Within r2SCAN+SOC, the neutral V(Ag) defect in AgF₆Te (Fm-3m, no. 225) (supercell size: 32 atoms, reference: pure elements) is found to have a formation energy of 0.54 eV.